{"formula": "(101)-oriented alpha-cristobalite SiO2 with a silanol number of 4.9 OH/nm2 (all single silanols)", "case": "reaction O-WF5* + H2S → O-WF4(SH)* + HF (co-reactant's ligand exchange; following O-H* + WF6 → O-WF5* + HF; the grafted W is bonded to one O of the surface), 1.63 nm² cell", "xc": "r2SCAN+rVV10", "remark": "so low a frequency is only rough", "lower bound on the imaginary frequency of the transition state [cm⁻¹]": 187}
{"formula": "wurtzite GaN", "sg": "P6_3mc, hexagonal", "case": "iron–sulfur defect pair (Fe_Ga–S_N), in its lowest form at each charge", "xc": "HSE06", "remark": "not checked against measurements", "relaxation volume in charge state +1 with the Fermi level at the valence band maximum [Å³]": 13.3, "Ω_rel for q = +1 with E_F at the conduction-band minimum [Å³]": 19.4, "rate of change of the formation energy with equibiaxial tensile strain in (001), charge +1, Fermi level at the top of the valence band [meV/%]": -299, "dE^f/dε under [100] uniaxial tension, charge state +1, E_F = E_V [meV/%]": -102}
{"formula": "amorphous gallium-zinc oxide (5:1 Ga:Zn)", "case": "Ga atom (neighbours O at 1.81, 1.82, 1.84 and 1.92 Å; nearest metal Ga at 2.95 Å; 2.69 Å from the defect) at an O vacancy with two H 3.8 and 4.0 Å away (charge +1; as unbonded H and H on metal; the missing O was bonded to 3 Ga; the metals nearest to the vacant site are Ga at 1.7 Å, Ga at 2.1 Å, Ga at 2.5 Å, Ga at 3.0 Å and Ga at 3.4 Å)", "xc": "r2SCAN", "remark": "a learned potential made the glass; this method's Ga and In couplings were 30 to 70% too small in two measured radicals; the isotropic part lacks core polarization; this form is never the stable one in HSE06", "⁶⁹Ga isotropic hyperfine coupling constant [MHz]": -33.8, "principal hyperfine parameter A_ii(⁶⁹Ga), smallest by absolute value [MHz]": -32.9, "intermediate-magnitude ⁶⁹Ga A-tensor principal component [MHz]": -33.9, "largest-magnitude principal value of the ⁶⁹Ga hyperfine tensor [MHz]": -34.4}
{"formula": "hydroxylated bixbyite Y2O3(111), with 3.1 bridging OH per nm²", "case": "surface Y atom (bonded to 6 O, and to Cl of the adsorbate; 0.9 Å below the adsorbate-free surface's top heavy atom) beside reacted MoO2Cl2 (split into ClMoO2 (on O and Y) and Cl (on Y)), coverage 0.52 per nm²", "xc": "PBEsol ΔSCF on r2SCAN+rVV10 geometries", "remark": "its lab check passed, but had no case like this; its calibration, in a metal, may not carry over; other products may be lower; less sure for a transition metal in a compound", "binding energy E_b of the yttrium 3d5/2 level with respect to the vacuum level of the surface without adsorbates (calibrated to one measured line) [eV]": 160.35}
{"formula": "Ga_Hf defect near the interface between amorphous HfO2 and the amorphous In3GaZn2O8 beneath it", "case": "5.8 Å into the amorphous HfO2 from interface 2, at a site bonded to 6 O", "xc": "r2SCAN", "remark": "one site in one model; shallow levels aren't counted", "thermodynamically stable charge state with E_F at the valence band maximum of amorphous In3GaZn2O8 [e]": 1, "most stable charge state when E_F lies at the CBM of a-In3GaZn2O8 [e]": -1}
{"formula": "Mo/o-Hf0.5Zr0.5O2/Mo stack in short circuit ((001)-oriented Pca2_1 film, (110)-oriented metal)", "case": "8 cation planes thick, ordered alloy, bcc Mo strained to fit the film, abrupt single-domain model, polarization counted from cubic fluorite, polarized from bottom to top, with one added O atom between cation planes 4 and 5 from the bottom, one per 79 Å², neutral cell, planes counted from the interface that the polarization points away from", "xc": "r2SCAN+rVV10", "remark": "not checked against measurements", "mean QTAIM charge of the cations in cation plane 1 [e]": 2.44, "mean QTAIM charge of the cations in cation plane 2 [e]": 2.67, "mean QTAIM charge of the cations in cation plane 3 [e]": 2.67, "mean QTAIM charge of the cations in cation plane 4 [e]": 2.67, "mean QTAIM charge of the cations in cation plane 5 [e]": 2.67, "mean QTAIM charge of the cations in cation plane 6 [e]": 2.67}
{"formula": "2H-MoTe2", "case": "potassium at an interstitial site (K_i)", "xc": "r2SCAN+rVV10", "shortest K–Te bond length, q = +1 [Å]": 2.95}
{"formula": "HfZrO4", "sg": "Pc", "case": "Sc on Hf's site next to interstitial H, an ordered alloy, in its lowest form at each charge", "xc": "HSE06", "remark": "not checked against measurements", "V_rel (q = 0) [Å³]": 1.6, "strain derivative of the formation energy in charge state 0 under tensile biaxial strain in the (001) plane [meV/%]": -14, "formation energy change per unit tensile strain under [100] uniaxial stress, defect charge 0 [meV/%]": -5}